monoclinic Bi$_4$Al$_7$CrO$_{18}$ (P2) by HSE06 hybrid DFT -> calculated minimum direct band gap 3.68 eV, calculated band gap including spin-orbit coupling 3.46 eV
Na7Y2(P3O10)(P2O7)2 (P2/c) by HSE06 hybrid DFT -> calculated minimum direct band gap 6.76 eV, calculated band gap including spin-orbit coupling 6.76 eV
monoclinic Ni(BF$_4$)$_2$ (C2/c) by HSE06 hybrid DFT -> calculated minimum direct band gap 6.48 eV
ScVCo2Sb2 (Pmn21) by HSE06 hybrid DFT -> calculated minimum direct band gap 1.24 eV, calculated band gap including spin-orbit coupling 1.14 eV, calculated lowest direct bandgap including spin-orbit interaction 1.24 eV
orthorhombic Ba$_3$AgF$_7$ (Cmcm) by HSE06 hybrid DFT -> calculated minimum direct band gap 4.80 eV, calculated band gap including spin-orbit coupling 4.72 eV
rhombohedral AgBi$_2$RuO$_6$ (R3) by HSE06 hybrid DFT -> calculated minimum direct band gap 1.75 eV
monoclinic CsTi$_3$Si$_2$O(PO$_4$)$_6$ (C2/c) by HSE06 hybrid DFT -> calculated minimum direct band gap 1.49 eV
orthorhombic MgMnZrS$_4$ (Imma) by HSE06 hybrid DFT -> calculated minimum direct band gap 1.03 eV
triclinic Li$_2$Cu$_2$F$_5$ (P$\bar{1}$) by r2SCAN+U -> calculated minimum direct band gap 1.06 eV
Ag2ScO4 (C2/c) by r2SCAN meta-GGA -> calculated minimum direct band gap 0.42 eV
triclinic InCr$_5$S$_8$ (P1) by HSE06 hybrid DFT -> calculated minimum direct band gap 1.75 eV
monoclinic Li$_2$MnHfS$_4$ (P2/m) by HSE06 hybrid DFT -> calculated minimum direct band gap 1.27 eV, calculated band gap including spin-orbit coupling 1.25 eV